α-cristobalite SiO2(101) with 4.9 single silanols per nm², N atom (in C8H23HfN4; bonded to H, N and Hf; accepting an H bond from O) of the adsorbed product of the step O-Hf(NEtMe)3* + Me2NNH2 → O-Hf(NEtMe)2(NHNMe2)* + HNEtMe (earlier: Hf(NEtMe)4 binds at O-H and loses NEtMe as HNEtMe), coverage 0.61 per nm² by r2SCAN+rVV10 (remark: the product may have lower forms) -> N–H bond length 1.02 Å, nitrogen–nitrogen bond length 1.46 Å, N–Hf bond length 2.14 Å, acceptor···H separation in the H bond accepted from O–H 1.62 Å, Δz above the uppermost heavy atom of the adsorbate-free surface 1.1 Å
InEt3 adsorbed on amorphous InGaZnO4 with 6.9 OH per nm², molecular adsorption, coverage 0.86 nm⁻² by HSE06-D3//r2SCAN+rVV10 (remark: not checked against measurements; one small patch, and a learned potential made the glass; the surface is metastable, as it has a lower form) -> adsorption energy, defined as E(adsorbate/surface) − E(surface) − E(free adsorbate) -1.57 eV